- triclinic C₆H₈BaN₆O₈ [No. 2]: HSE06 calculated band gap Eg 6.0 eV